Computed values

* PbSe2 (I4/mcm), under an applied pressure of 1.5 GPa: GFN1-xTB (tight binding) frequency of the lowest Γ-point optical mode (negative values denote imaginary frequencies) 32.55 1/cm
* Co4Zn (I4/m), under an applied pressure of 16 GPa: PET-OMat-S (machine-learned potential) frequency of the lowest Γ-point optical mode (negative values denote imaginary frequencies) 210.4 1/cm
* CoSnCl5F (P1), under an applied pressure of 0.5 GPa: r2SCAN frequency of the lowest Γ-point optical mode (negative values denote imaginary frequencies) 87.12 1/cm
* LaAg3Si2 (Cmmm): PET-MAD-S 1.6 (machine-learned potential) frequency of the lowest Γ-point optical mode (negative values denote imaginary frequencies) -136.8 1/cm